fluorinated (-111) face of monoclinic-phase HfO2 carrying 18.3 fluorine atoms per square nanometer, surface Hf atom (bonded to 3 O and 4 F, and to O of the adsorbate; 2.2 Å below the adsorbate-free surface's top heavy atom) beside intact adsorbed dicobalt hexacarbonyl tert-butylacetylene, adsorbed at an areal density of 0.76/nm²; r²SCAN ΔSCF on r²SCAN+rVV10 geometries (remark: its lab check passed, but had no case like this; the surface is metastable, as it has a lower form; a bond of the surface opens; less sure, as electrons probably drifted into a level that the hole pulls down; less sure for a transition metal in a compound); core-level Hf 4f7/2 binding-energy shift (relative to the substrate's own line) 0.86 eV; final-state (screening) part of the Hf 4f7/2 shift (relative to the substrate's own line) 0.04 eV